BiSbSeTe$_{2}$ (space group P1, #1), +6.75% shear strain between [100] and [001] / r2SCAN+D3(BJ) / E$_{strain}$: 10.59 meV/atom / shearing stress: 1.431 GPa
B$_{3}$PAs$_{2}$ (space group Imm2, #44), +0.8% biaxial strain in the (100) plane / rev-vdW-DF2 / E$_{strain}$: 1.880 meV/atom / average in-plane normal stress (+ tensile, − compressive): 2.818 GPa